Compound & Space group & System & Method & Remark & Result \\
\hline
HfFe4Zr & F-43m & -1% uniaxial strain along [001] & r²SCAN+rVV10 & - & density of electronic states g(E) within roughly 0.2 eV on either side of the Fermi level 0.531 states/eV per atom; spin polarisation near the Fermi level 3.70 %; maximum local spin moment 2.443 μB; orbital moment of the most magnetic element 0.047 μB; strain energy 0.925 meV/atom; stress along the uniaxial loading direction (positive for tension) -2.026 GPa \\
W₃SeS & Cmcm, no. 63 & - & rev-vdW-DF2 & doubtful & density of electronic states g(E) within roughly 0.2 eV on either side of the Fermi level 0.728 states/eV per atom \\